Within HSE, BaCd₂AgZn (I4mm, tetragonal) is found to have a density of states within about 0.2 eV of the Fermi energy of 0.556 states/eV per atom.

Ca₂VO₃ (Immm, orthorhombic) (ε = +1.6% along [010], all other strain components zero) was studied in r2SCAN+D3(BJ), where its net magnetization equals 0.00 μ_B/atom.

Within r²SCAN, NbIrCo (P63/mmc) (+3.6% uniaxial strain along [11-20]) is found to have a length of lattice vector a of 4.228 angstrom, a cell parameter along the c axis of 5.312 angstrom, a density of 13.57 g/cm³, a ⟨d_NN⟩ of 2.504 angstrom, a shortest bond length from Co to its first coordination sphere of 2.427 angstrom and a d_max from Co to its first coordination shell of 2.844 angstrom.

Within SevenNet-0+D3(BJ) (machine-learned potential), SrCaI₄ (P2/m, monoclinic) (-2% (100) biaxial strain) is found to have a mean atomic volume of 40.7 Å³ per atom.

CuZn2GaTe4 (I-42m) was studied in HSE, where its wavenumber of the lowest-lying optical phonon at the Brillouin zone centre (negative if imaginary) equals 57.56 cm^-1.

Mg₂Al₂Te₄Se (P3̄m1, trigonal) (ε = +1% along [11̄00], all other strain components zero) was studied in vdW-DF2 (remark: without LO-TO splitting), where its maximum zone-center phonon frequency (no LO-TO splitting) equals 366 cm^-1.

Ta2MoPt (Fm-3m) was studied in HSE, where its calculated bandgap equals 0.00 eV.

Within GGA-PBEsol, K₂SeS (P6₃mc, hexagonal) (remark: doubtful) is found to have an average electronic part of the relative permittivity of 3.872 and a n_avg (long-wavelength limit, mean over directions) of 1.968.

In₄BiSb₃S₁₂ (Pm, monoclinic) was studied in GGA-PBEsol, where its B_0 equals 36 GPa.

TaSiAs (P4/nmm, tetragonal) was studied in r2SCAN+SOC, where its density of states within about 0.2 eV of the Fermi energy equals 0.224 states/eV per atom.

Sn₃Pb₅ (P4̄3m, cubic) was studied in PBEsol+D3(BJ), where its density of states within about 0.4 eV of the Fermi energy equals 0.237 states/eV per atom.

Within optB86b-vdW, In3Zn2Sn (P4/mmm) is found to have a density of states within about 0.2 eV of the Fermi energy of 0.429 states/eV per atom.

Within r²SCAN, MgZn2SSe2 (Cmc21) is found to have a reciprocal of the direction-averaged inverse hole effective mass of 0.467 m₀.

LaNi₃Ag₂ (Cmmm, orthorhombic) was studied in r²SCAN, where its E_f equals -0.12 eV per atom.

Within PET-OMat-S (machine-learned potential), Ba3Y2S6 (I4/mmm) is found to have a mean atomic volume of 30.8 Å³ per atom.

Within HSE, MgNbPt₂ (P4/mmm, tetragonal) (remark: doubtful) is found to have a density of states within about 0.2 eV of the Fermi energy of 0.285 states/eV per atom and an avg. Fermi velocity v_F of 7.942 10⁵ m/s.